{"compound": "coincidence interface of Ru(0001) with β-Si3N4(0001)", "system": "25:3 coincidence cell, rotation angle 30°, Si3N4 strained by 2.6% and 2.6%", "method": "RPBE", "remark": "not checked against measurements; an idealized interface; its electronic or magnetic state is unsure", "W_sep for cleavage within the Ru, interfacial Ru layer left on the interface [J/m2]": 4.38}